An N atom (in C8H25HfN4; bonded to 2 C and Hf; one of 2 alike) of reacted Hf(NMe2)4 (turned into C8H25HfN4 (with H from the slab, on Hf and O)) on HfO2(001) (monoclinic, hydroxylated, bridging OH at 7.6 nm⁻²) (coverage 0.95 per nm²) was studied in HSE06 ΔSCF on r²SCAN+rVV10 geometries (remark: its lab check passed, but had no case like this; other products may be lower), where its core-level N 1s binding energy (from the vacuum level of the adsorbate-free surface, calibrated to one measured line) equals 402.84 eV.
Hf in place of one Mo atom 5.0 Å below the Si-terminated tetragonal MoSi2(112) surface was studied in r²SCAN+rVV10 on rescaled rev-vdW-DF2 geometries (remark: the same calculation in rev-vdW-DF2 missed its lab check on pure metals), where its substitution energy (Hf taken from solid Hf, Mo returned to solid Mo) equals 1.34 eV.
Within PBE0-D3(BJ), gaseous Zn(CH2tBu)Cl is found to have a dipole moment of 3.01 D, a HOMO energy of -7.96 eV, a theoretical HOMO-LUMO gap of 7.32 eV, a zero-point energy of 394.1 kJ/mol, a standard entropy at 298 K of 406 J/(mol K) and a harmonic wavenumber of the strongest infrared band of 3025 cm-1.
the gas-phase formation of Nb(OOH)F4 and HF from NbF5 and H2O2 by protonolysis was studied in PW6B95-D3(BJ)//ωB97X-D3(BJ) (remark: the same calculation in ωB97M-V missed its lab check on activation energies), where its activation enthalpy at 298 K (from separated reactants, singlet path) equals 23.2 kJ/mol.
the Σ65 (970)[001] symmetric tilt grain boundary in bcc Ta was studied in RPBE (remark: the same calculation in r2SCAN missed its lab check; may depend on the cell's size), where its grain boundary energy equals 0.890 J/m².
Within ωB97X-D3(BJ), gaseous Ru(EtCp)Me (name: (ethylcyclopentadienyl)(methyl)ruthenium) is found to have a shortest Ru-C distance (center to ligand) of 2.056 Å, a longest Ru-C distance (center to ligand) of 2.217 Å and a C-Ru-EtCp angle of 141 degrees.
Within r²SCAN+rVV10, the Na_Mo defect in 3R-moly disulfide (space group R3m, #160) (remark: this charge state isn't settled) is found to have a Bader charge of the Na atom (defect charge -1) of 0.81 e.
The reaction HfCp(NMe2)3 → C11H22HfN3* + H* (by C-H scission; HfCp(NMe2)3 = (cyclopentadienyl)tris(dimethylamido)hafnium) at a full inhibitor layer of aniline (bound by aniline → C6H6N* + ½ H2; 1.9 per nm²), less one molecule per cell, on bare Ru(0001) slab (1.57 nm² cell) was studied in r²SCAN+rVV10, where its Bader charge of the reacting Ru atom at the transition state equals 0.04 e, its Bader charge of the reacting C atom at the transition state equals 0.21 e and its Bader charge of the reacting H atom at the transition state equals -0.02 e.
Within r2SCAN meta-GGA, the Y_Mg defect in rutile magnesium difluoride (remark: this charge state isn't settled) is found to have a distance from the Y atom to its nearest neighbour, F (charge 0) of 2.18 Å and a displacement of the Y atom from the lattice site (charge 0) of 0.00 Å.
Within r2SCAN meta-GGA, S_Ni substitution at the Σ3 (112)[1-10] STGB in CsCl-type NiAl (1.24 solute atoms per nm²) (remark: not checked against measurements) is found to have a segregation energy from the same sort of site in bulk NiAl (negative if bound) (most stable site) of -0.79 eV.
Within r²SCAN+rVV10, the band of the bend of OH bonded to Si (3 modes per cell) at the reacting site before the step O-HfCl3* + N2H4 → O-HfCl2(NHNH2)* + HCl (earlier: HfCl4 binds at O-H and loses Cl as HCl) on OH-terminated α-cristobalite SiO2(101) with 4.9 single Si-OH groups per nm² (1.6 nm² cell) (remark: such values missed their lab check in r2SCAN+rVV10) is found to have a harmonic wavenumber (intensity-weighted mean) of 884 cm-1 and a harmonic wavenumber with D in place of H of 672 cm-1.
Within r²SCAN-D4/SMD//B3LYP-D4 with no outer waters, the aqueous conversion of [SiF4(H2O)2] (octahedral, singlet) to [SiF4] (tetrahedral, singlet) (balanced by liquid water) (remark: not checked against measurements) is found to have a standard Gibbs energy change at 25 °C of 12.7 kJ/mol.
ReTi (space group Pm-3m, #221) (r2SCAN structure) was studied in r²SCAN + spin-orbit coupling + Boltzmann transport with a constant mean free path (remark: the same calculation in r2SCAN missed its lab check), where its ordinary weak-field Hall coefficient at 295 K (negative if electron-like) equals 1.71 ×10⁻¹⁰ m³/C.
Within optB88-vdW//rev-vdW-DF2, the reaction 3 RhF6(g) + 17 SiH3Cl(g) → Rh3Si4(s) + 9/2 SiF4(g) + 17/2 SiCl2(g) + 51/2 H2(g) (remark: this method missed its lab check, putting depositions too far uphill) is found to have an electronic reaction energy of -38.72 eV, a reaction free energy with each gas at 1 bar (200 °C) of -49.92 eV, a reaction free energy with each gas at 1 bar (300 °C) of -52.01 eV and a reaction free energy with each gas at 1 bar (400 °C) of -54.13 eV.
Within rev-vdW-DF2, the reaction SiCl3N(CH3)2* → SiCl2N(CH3)2* + Cl* on Si-terminated Mo3Si(110) (remark: this method missed its lab check; an adsorbed state has a lower form, perhaps behind a barrier) is found to have an activation barrier from the adsorbed reactant of 0.40 eV.
Within PBE0-D3(BJ), gaseous In(NMe2)(OiPr)2 is found to have a In-N distance (centre to ligand) of 2.001 Å, a In-O distance (centre to ligand) of 1.986 Å, an intrinsic atomic orbital charge on the central In of 1.19 e and a Bader charge on the central In of 1.74 e.
Within r²SCAN+rVV10, one Ar atom on free-standing monolayer h-BN with a triangular nine-atom hole (six B and three N) whose 9 rim atoms each carry one H is found to have a zero-point correction to the energy relative to the free gas (at the transition state for passing through) of 0.014 eV.
An In atom (with a share of the trapped electrons; neighbours O at 2.09, 2.19, 2.21 and 2.57 Å; nearest metal In at 2.74 Å; 1.56 Å from the defect) at an O vacancy holding one H (charge -1; as H on metal; the missing O was bonded to 2 In and 1 Ga; nearest metals In at 1.6 Å, In at 2.0 Å, In at 2.9 Å, In at 3.5 Å and Ga at 3.5 Å) in InGaZnO4 in a low-density amorphous state at 5.24 g/cm³ was studied in HSE06 ΔSCF on r²SCAN geometries (remark: not checked against measurements; a learned potential made the glass; metals trap two of the electrons, and in HSE06 such forms are almost never as stable as charge +1; without the cell's charged background, about 0.2 eV higher per unit of positive charge), where its core-level In 3d binding-energy shift (relative to its element's mean in the defect-free film) equals -0.29 eV.
the aqueous equilibrium [Ce(H2O)9]⁴⁺ + C2O4²⁻ ⇌ [Ce(C2O4)(H2O)6]²⁺ + 3 H2O (ligand, in any protonation state: oxalate) was studied in PBE0-D3(BJ)/SMD//B3LYP-D4 with no outer waters (remark: the same calculation in ωB97M-V/SMD missed its lab check; the method's mean absolute error on like measurements is 8.8 log units), where its log10 of the binding constant at 25 °C equals 29.1.
Within ωB97M-V/SMD//B3LYP-D4 with no outer waters, C3H6NO2S⁻(aq) (singlet, protonated at thiol S; ligand, in any protonation state: L-cysteinate) is found to have a HOMO energy of -8.925 eV, a LUMO energy (may be a diffuse state) of 0.989 eV, a continuum solvation energy of -290.7 kJ/mol and a dipole moment (about the center of mass) of 11.47 D.
Within ωB97X-D3(BJ), gaseous SnH3Cl⁺ (doublet, cation of: chlorotrihydridotin) is found to have a highest Hirshfeld spin population on one H atom of 0.28 and a Hirshfeld spin population on the Cl atom of 0.51.
The reaction [C5H7O2]* + Ti(NMe2)4 → NMe2* + [C5H7O2]Ti(NMe2)3 (Ti(NMe2)4 = tetrakis(dimethylamido)titanium) at a full inhibitor layer of acetylacetone (enol) (bound by Hacac + NH2* → C5H7O2* + NH3; 3.4 per nm²), less one molecule per cell, on amorphous Si3N4 film surface with NH2 and NH site densities of 4.3 and 4.3 nm⁻², respectively (1.16 nm² cell) was studied in rev-vdW-DF2//r²SCAN+rVV10 (remark: not checked against measurements; from a constrained structure, not a true saddle; its edge-sharing tetrahedra may be unusually reactive; one patch of a glass that a learned potential made; the slab has a lower form), where its transition-state energy (relative to the separated reactants) equals 3.41 eV and its activation barrier (from the adsorbed state) equals 3.90 eV.
an N DB with two Al back bonds and one Ga back bond near the Si3N4/Al0.25Ga0.75N interfaces on the polar faces (0.8 Å into the Al0.25Ga0.75N from interface 2, the N face, (000-1), of Al0.25Ga0.75N against Si3N4, total charge 0, reaction: N-H + H′2 → N-H′ + HH′) was studied in HISS (remark: one path at one site in one model; an end point may not be fully relaxed; more than one step, with one saddle converged; not checked against measurements), where its energy of the transition state relative to the neutral passivated site alone and H2 in the gas equals 1.45 eV.
Within RPBE//rev-vdW-DF2, the reaction HCl* + O* → OH* + Cl* on Si-terminated C54-TiSi2(111) (remark: not checked against measurements) is found to have a reaction energy (each species adsorbed separately) of -0.39 eV.